{"compound": "densified amorphous SiO2", "system": "one HF molecule, at one cell's bottleneck, in a ring of 6 Si and 6 O atoms, centred 1.8 Å from the nearest atom of the undisturbed glass, closest contact H to O 1.38 Å, at the transition state", "method": "r2SCAN+rVV10", "remark": "the glass is a bond-switching model", "harmonic wavenumber of the guest with the glass held still (highest mode) [cm-1]": 3040, "harmonic wavenumber of the guest with the glass held still (2nd highest mode) [cm-1]": 1130, "harmonic wavenumber of the guest with the glass held still (3rd highest mode) [cm-1]": 740, "harmonic wavenumber of the guest with the glass held still (4th highest mode) [cm-1]": 450, "harmonic wavenumber of the guest with the glass held still (5th highest mode) [cm-1]": 340}
{"compound": "porous OSG low-k dielectric (SiCOH) with Si:CH3 = 3:2 (represented by Si27C18O45H54)", "system": "one NH3 molecule, most stable site in a single supercell, center 2.77 Å from the nearest unperturbed host atom, shortest guest–host distance d(H–O) = 2.31 Å, static", "method": "r2SCAN+rVV10", "remark": "the glass is a bond-switching model", "harmonic wavenumber of the guest with the glass held still (7th highest mode) [cm-1]": 310, "harmonic wavenumber of the guest with the glass held still (8th highest mode) [cm-1]": 250, "harmonic wavenumber of the guest with the glass held still (9th highest mode) [cm-1]": 110, "harmonic wavenumber of the guest with the glass held still (10th highest mode) [cm-1]": 90, "harmonic wavenumber of the guest with the glass held still (11th highest mode) [cm-1]": 70}
{"compound": "hydrogenated amorphous carbon (a-C:H) with 36% H (modelled as C96H54)", "system": "one NO molecule, at one cell's bottleneck, centred 1.56 Å from the nearest atom of the undisturbed glass, closest contact N to H 1.91 Å, at the transition state", "method": "r2SCAN+rVV10", "remark": "the glass is a bond-switching model; the search can miss sites where the gas takes an electron or reacts; the gas reacts beyond the saddle", "harmonic wavenumber of the guest with the glass held still (highest mode) [cm-1]": 1830, "harmonic wavenumber of the guest with the glass held still (2nd highest mode) [cm-1]": 380, "harmonic wavenumber of the guest with the glass held still (3rd highest mode) [cm-1]": 260, "harmonic wavenumber of the guest with the glass held still (4th highest mode) [cm-1]": 210, "harmonic wavenumber of the guest with the glass held still (5th highest mode) [cm-1]": 200}
{"compound": "Si32C16O48H32 supercell representing OSG (SiCOH) with one CH2 bridge per three oxygen bridges", "system": "one Kr atom, TS at the diffusion bottleneck of one supercell, ring containing 12 Si, 3 C and 9 O, centred 1.58 Å from the nearest atom of the undistorted network, closest approach Kr···H 2.45 Å", "method": "r2SCAN+rVV10", "remark": "the glass is a bond-switching model", "harmonic wavenumber of the guest with the glass held still (highest mode) [cm-1]": 130, "harmonic wavenumber of the guest with the glass held still (2nd highest mode) [cm-1]": 70}